First-principles data

At the dielectric-dependent PBE0 level, a-Hf0.7Ti0.3O2 in contact with Si3Ge (remark: a learned potential made the glass; this method failed its lab check) shows a calculated forbidden gap width of the dielectric of 5.291 eV.
According to r2SCAN meta-GGA, the crystalline Nb3Au/a-Al2O3 interface, interfacial oxygen 4.5 nm⁻² (remark: a learned potential made the glass; this method failed its lab check) has a metal gate effective work function of 4.315 eV.
According to r2SCAN+rVV10 with HSE06 band edges, the cubic Ca3SnO(100)/tetragonal Ba2SnO4(001) interface has a VBO (Ca3SnO − Ba2SnO4) of 5.09 eV and a CBO (Ca3SnO − Ba2SnO4) of 0.91 eV.
At the a dielectric-dependent hybrid + spin-orbit coupling level, the BaTiO3–La0.5Y0.5Al0.25In0.75O3 heterointerface grown on La0.5Y0.5Al0.25In0.75O3(001) (remark: this method failed a lab check: barrier for electrons) shows a CBO (La0.5Y0.5Al0.25In0.75O3 − BaTiO3) of 1.930 eV.